Task: estimate the vdW-DF2 result for the SiH2I2 adsorption complex on fully NH-terminated TiN(111), the NH sitting in the following N layer positions (coverage 1.08 per nm², intact) (remark: not checked against measurements; an idealized termination; at best metastable, as a reacted form is lower in r2SCAN+rVV10).
Answer: adsorption energy (negative if bound) -0.46 eV

Task: estimate the r2SCAN+rVV10 result for In replacing Hf (InHf) in CdI2-type hafnium(IV) sulfide.
Answer: Bader charge of the In atom in charge state -1 1.45 e

Q: What does optB88-vdW//rev-vdW-DF2 give for the reaction HI* + O* → OH* + I* on Si-terminated NbSi2(10-12) (remark: not checked against measurements; the surface itself rearranges)?
A: The Δ_rE for separately adsorbed species is -0.99 eV.

Q: What does r2SCAN+rVV10 give for tetragonal (P42/nmc) Hf0.5Zr0.5O2 with Ge on 6.25% of the cation sites (stress-free, one quasi-random Hf15Zr15Ge2O64 cell) (remark: not checked against measurements)?
A: The shortest lattice parameter of the pseudocubic cell is 5.054 Å, the middle pseudocubic lattice parameter is 5.055 Å and the longest pseudocubic lattice constant is 5.199 Å.

Task: estimate the transition-state theory on rev-vdW-DF2//r2SCAN+rVV10 result for the reaction InMe3 → InCH3* + CH3* + CH3* (in which further bonds part too; InMe3 = trimethylindium) on clean (110) facet of Mo (1.12 nm² cell, gas at 10 Pa) (remark: this method missed its lab check on sticking probabilities; an upper limit; no saddle was found).
Answer: log10 of the reaction probability at 250 °C 0.0

Task: estimate the DFT (r2SCAN) result for a Ga atom (bonded to 5 O; 3.43 Å from the defect) at an O vacancy (charge +2; the missing O was bonded to 1 In and 2 Ga; nearest metals Ga at 2.2 Å, In at 2.3 Å, Ga at 2.4 Å, Ga at 3.4 Å and Zn at 3.5 Å) in amorphous mixed oxide of indium, gallium and zinc in the atomic proportions 2:3:1 (remark: such values missed their lab check; a learned potential made the glass).
Answer: nuclear quadrupole coupling constant C_Q of ⁷¹Ga -18.5 MHz and electric field gradient asymmetry parameter 0.34

Task: estimate the r2SCAN+rVV10 result for a free-standing (101) slab of tetragonal (P42/nmc) ZrO2 with 5 cation layers (indexed on a 3.6 × 3.6 × 5.2 Å cell, with 4 H2O taken up on each face per 45 Å² cell) (remark: not checked against measurements).
Answer: energy measured from the monoclinic (P21/c) bulk and a reservoir of free H2O at 0 K -22.4 meV per cation and relative energy of the parent bulk polymorph, referenced to bulk monoclinic P21/c 60.9 meV per cation

Q: What does RPBE//rev-vdW-DF2 give for COH* → CO* + H* on Ru(10-15)?
A: The barrier height from the adsorbed reactant to the transition state is 0.43 eV.

Q: What does DFT (r2SCAN) give for interstitial H next to interstitial O in α-quartz SiO2 (P3221) (net spin 0 μB at charge +1 and 1 μB at charge 0, in a metastable form at charge 0) (remark: a lower electronic state was found; the carrier changes its orbital on the way; one vibration describes it poorly; from an extrapolated curve; such barriers missed their lab check, and real ones can be far lower)?
A: The electron capture barrier E_b (classical, CCD, initial charge state q = +1) is 0.02 eV.

Q: What does PBEsol + Landauer transport give for the Σ37 (610)[001] symmetric tilt grain boundary in fcc Cu (remark: the same calculation in r2SCAN missed its lab check)?
A: The ASR (area-specific resistance) is 0.0928 fΩ m², the mean reflection coefficient for electrons is 9.48 % and the G/A (Landauer) is 1.021 ×10¹⁵ S/m².

Task: estimate the BEEF-vdW on rescaled rev-vdW-DF2 geometries result for H_Si in the topmost plane of tetragonal WSi2(112) (Si termination) (H sits at the side of the vacancy, whose formation is included) (remark: the same calculation in rev-vdW-DF2 missed its lab check on pure metals).
Answer: substitution energy (H taken from gaseous ½ H2, Si returned to solid Si) 0.49 eV and segregation energy E_seg with respect to the same type of site at a depth of 4.4 Å (negative if this site is favoured) -1.96 eV

Q: What does rev-vdW-DF2 give for the reaction SiBr2I* → SiBr2* + I* on Si-terminated ZrSi2(021) (axes c < a < b) (remark: this method missed its lab check)?
A: The barrier height from the adsorbed reactant to the transition state is 0.01 eV.

Q: What does r2SCAN+rVV10 give for a surface Zn atom (bonded to 4 O, and to Cl of the adsorbate; 3.4 Å below the adsorbate-free surface's top heavy atom) beside intact adsorbed SiCl4 on a-InGaZnO4 functionalized with OH at 6.9 groups/nm² (coverage 0.86 per nm²) (remark: one small patch, and a learned potential made the glass; the surface is metastable, as it has a lower form; at best metastable, as a reacted form is lower)?
A: The shortest Zn–O bond length is 1.92 Å, the length of the longest zinc–oxygen bond is 2.19 Å and the substrate–adsorbate bond distance d(Zn–Cl) is 2.50 Å.

Q: What does r2SCAN-D4//ωB97X-D3(BJ) give for the gas-phase dissociative ionization e⁻ + ZnMe(NEtMe) → Zn(NEtMe)⁺ + CH3 + 2 e⁻ (remark: not checked against measurements)?
A: The thermochemical reaction threshold ΔE(0 K) is 10.10 eV.

Q: What does binary-encounter-Bethe (BEB) theory on Hartree-Fock orbitals with an ωB97M-V threshold give for gaseous tfac (name: the neutral radical of the trifluoroacetylacetonato ligand) (remark: not checked against measurements)?
A: The ⟨σ_ion v⟩ for Maxwellian electrons at kT_e = 2 eV is 7.6e-17 m³/s, the ⟨σ_ion v⟩ for Maxwellian electrons at kT_e = 3 eV is 8.8e-16 m³/s, the ⟨σ_ion v⟩ for Maxwellian electrons at kT_e = 5 eV is 8.2e-15 m³/s and the ⟨σ_ion v⟩ for Maxwellian electrons at kT_e = 10 eV is 6e-14 m³/s.

Task: estimate the ωB97M-V/SMD//B3LYP-D4 result for the first intermediate along the pathway for aqueous Ga–Sb cleavage by HCl in GaSb modeled as the GaCl2(H2O)-SbH2 cluster (3 further explicit waters, etchant at 1 mol/L, its parts already together, a path on which the metal first binds the new group; at this point: with the bond whole and a new group other than water on the metal).
Answer: WBI(Ga–Sb_leaving) 0.98, IAO partial charge of the central Ga 0.50 e and leaving-antimony IAO charge 0.20 e

Task: estimate the r2SCAN+rVV10 result for the ligand transfer F* + Al(CH3)3 → CH3* + AlF(CH3)2, which hands CH3 to the added Zr atom (originally bonded to 6 F) on β-ZrF4(100) with one ZrF4 adunit (1.54 nm² cell) (remark: this method missed its lab check on barriers; a lower path may exist; the product has a lower form).
Answer: overall energy barrier, desorption included (largest energy rise from any state to any later state) 2.48 eV

Task: estimate the rev-vdW-DF2 result for H loss from cyclic CH2CH2CH2CH2CH* to cyclic CH2CH2CH2CHCH* and adsorbed H on Si-terminated CoSi2(111) (remark: not checked against measurements).
Answer: Δ_rE for separately adsorbed species 0.43 eV

Task: estimate the HSE06 ΔSCF on r2SCAN geometries result for the O atom (of those within 4 Å) whose 1s level changes most at an O vacancy (charge +2) in amorphous In-Ga-Zn oxide (In:Ga:Zn = 3:2:1) (remark: not checked against measurements; a learned potential made the glass; some sites include a lasting rearrangement of the glass).
Answer: O 1s ΔBE spread (1σ over 8 sites) 0.53 eV

Q: What does ωB97M-V//ωB97X-D3(BJ) give for the gas-phase dissociative ionization e⁻ + SiI3 → SiI2 + I⁺ + 2 e⁻ (remark: not checked against measurements)?
A: The thermochemical reaction threshold ΔE(0 K) is 11.71 eV.

Q: What does r2SCAN+rVV10//rev-vdW-DF2 give for the reaction MoCl* → Mo* + Cl* on Si-terminated tetragonal MoSi2(112) precovered with 7.3 Si per nm² (1.24 nm² cell) (remark: this method puts whole depositions too far uphill; the surface itself rearranges; the layer rearranges into a higher form than its reference, and a lower one may exist; the layer rearranges into a lower form than its reference; the search may have missed a lower arrangement of the layer; the products may have a lower form, or attract)?
A: The Δ_rE for separately adsorbed species is -0.07 eV.

Task: estimate the DFT (LDA) result for gallium and niobium co-doped tetragonal-phase ZrO2 (P42/nmc), at 6.25% and 6.25% of cation sites, respectively (stress-free, one quasi-random Zr28Ga2Nb2O64 cell) (remark: not checked against measurements).
Answer: computed bandgap (counting any defect levels) 3.17 eV

Q: What does r2SCAN+rVV10 give for NbOI2-structured monolayer NbOCl2 (in a form that is antipolar, with alternate rows of cells reversed, on the polar form's lattice) (remark: not checked against measurements)?
A: The relative energy (polar phase set to zero) is 0.3 meV per 8-atom cell.

Q: What does PBEsol + spin-orbit coupling + Landauer transport give for the Σ17 (530)[001] symmetric tilt grain boundary in bcc W (remark: the same calculation in r2SCAN missed its lab check)?
A: The ASR (area-specific resistance) is 1.63 fΩ m², the mean reflection coefficient for electrons is 56.1 % and the G/A (Landauer) is 0.3441 ×10¹⁵ S/m².

Q: What does DFT (r2SCAN) give for an In atom (bonded to 6 O; 2.43 Å from the defect) at interstitial H (charge -1; as a hydroxyl; nearest metals In at 2.3 Å, In at 2.4 Å, In at 2.4 Å, In at 2.8 Å and In at 2.9 Å) in amorphous mixed oxide of indium, gallium and zinc in the atomic proportions 3:1:2 (remark: not checked against measurements; a learned potential made the glass; it may ionize in a larger cell; metals trap two of the electrons, and in HSE06 such forms are almost never as stable as charge +1; without the cell's charged background, about 0.2 eV higher per unit of positive charge; with the core hole its sign may differ)?
A: The initial-state ΔBE(In 1s) vs. the In mean in the defect-free film is -0.42 eV and the ΔE_B(In 1s, initial state) with respect to the same site in the defect-free cell is 0.13 eV.

Q: What does r2SCAN+rVV10 give for the removal of one surface atom as NH3(g) on AlN(0001) (0.75 ML NH2 and 0.25 ML NH3 filling the Al top sites) + 4.0 HF adsorbed per nm² (1.00 nm² cell) (remark: not checked against measurements; an upper bound; the polar slab has an unscreened field)?
A: The E_removal (easiest site found, any ligands from the surface) is 0.43 eV.

Q: What does LAK on r2SCAN geometries give for a Ga atom (bonded to 5 O; 3.65 Å from the defect) at interstitial H (charge +1; as a hydroxyl; nearest metals In at 2.6 Å, In at 2.7 Å, Ga at 2.8 Å, In at 2.8 Å and Ga at 2.9 Å) in amorphous In-Ga mixed oxide with a molar In-to-Ga ratio of 1:1 (remark: such values missed their lab check; a learned potential made the glass)?
A: The nuclear quadrupole coupling constant C_Q of ⁷¹Ga is -19.8 MHz.

Q: What does DFT (r2SCAN) give for Na on Si's site in NiSi (Pnma) (remark: not checked against measurements)?
A: The solution energy of Na relative to bulk Na and bulk Si is 1.99 eV.

Task: estimate the ωB97M-V//ωB97X-D3(BJ) result for the gas-phase dissociation WCl(NH2)⁺ → W(NH2)⁺ + Cl (remark: not checked against measurements).
Answer: energy of dissociation at 0 K 4.20 eV

Q: What does optB88-vdW//rev-vdW-DF2 give for the elementary step SiF2I* + * → SiFI* + F* on NiSi2(111) with Si termination (remark: not checked against measurements)?
A: The Δ_rE for separately adsorbed species is 0.16 eV.

Task: estimate the ωB97M-V without VV10//ωB97X-D3(BJ) result for gaseous RhF5 (name: rhodium pentafluoride).
Answer: dipole moment μ 1.05 D

Q: What does RPBE + transition-state theory with a kT/h prefactor give for a gallium dangling bond back-bonded to three nitrogen atoms near the interface of Si3N4 on polar GaN faces (0.6 Å into the GaN from interface 1, the Ga face, (0001), of GaN against Si3N4, total charge 0, reaction: Ga-H → bare Ga + H on a nearby anion) (remark: one path at one site in one model; a route with other bond changes is lower; not checked against measurements)?
A: The log10(k_forward [s⁻¹]), ZPE included, at 125 °C is -15.8, the log10(k_forward [s⁻¹]), ZPE included, at 400 °C is -3.8, the log10(k_reverse [s⁻¹]) at 125 °C, incl. ZPE is -0.9 and the log10(k_reverse [s⁻¹]) at 400 °C, incl. ZPE is 5.0.